[binary-encounter-Bethe (BEB) theory on G0W0 levels//ωB97X-D3(BJ)] gaseous CHFI, name: fluoroiodomethyl radical (remark: not checked against measurements): electron-impact ionization rate coefficient (Maxwellian electrons, kT = 2 eV) = 3.3e-16 m³/s, electron-impact ionization rate coefficient (Maxwellian electrons, kT = 3 eV) = 2.4e-15 m³/s, electron-impact ionization rate coefficient (Maxwellian electrons, kT = 5 eV) = 1.4e-14 m³/s, electron-impact ionization rate coefficient (Maxwellian electrons, kT = 10 eV) = 6.5e-14 m³/s
[binary-encounter-Bethe (BEB) theory on G0W0 levels//ωB97X-D3(BJ)] gaseous HfCl4(SMe2), name: tetrachloro(dimethyl sulfide)hafnium (remark: not checked against measurements): electron-impact ionization rate coefficient (Maxwellian electrons, kT = 2 eV) = 5.4e-16 m³/s, electron-impact ionization rate coefficient (Maxwellian electrons, kT = 3 eV) = 5.2e-15 m³/s, electron-impact ionization rate coefficient (Maxwellian electrons, kT = 5 eV) = 3.7e-14 m³/s, electron-impact ionization rate coefficient (Maxwellian electrons, kT = 10 eV) = 2e-13 m³/s
[binary-encounter-Bethe (BEB) theory on G0W0 levels//ωB97X-D3(BJ)] gaseous B(vinyl)3, name: trivinylborane (remark: not checked against measurements): electron-impact ionization rate coefficient (Maxwellian electrons, kT = 2 eV) = 4.6e-16 m³/s, electron-impact ionization rate coefficient (Maxwellian electrons, kT = 3 eV) = 3.8e-15 m³/s, electron-impact ionization rate coefficient (Maxwellian electrons, kT = 5 eV) = 2.5e-14 m³/s, electron-impact ionization rate coefficient (Maxwellian electrons, kT = 10 eV) = 1.3e-13 m³/s
[binary-encounter-Bethe (BEB) theory on Hartree-Fock orbitals with an ωB97M-V threshold] gaseous SnH3(hmds), name: (bis(trimethylsilyl)amido)trihydridotin (remark: not checked against measurements): electron-impact ionization rate coefficient (Maxwellian electrons, kT = 2 eV) = 6.3e-16 m³/s, electron-impact ionization rate coefficient (Maxwellian electrons, kT = 3 eV) = 5.4e-15 m³/s, electron-impact ionization rate coefficient (Maxwellian electrons, kT = 5 eV) = 3.7e-14 m³/s, electron-impact ionization rate coefficient (Maxwellian electrons, kT = 10 eV) = 2e-13 m³/s